monoclinic HfZrTaN₃ (C2/c) by r2SCAN+rVV10 -> N(E) within ~0.4 eV of EF 0.340 states/eV per atom
cubic Ca₄Te₃O (Pm3̄m) by PET-MAD-S 1.6 (machine-learned potential) -> θD from elastic constants 297.5 K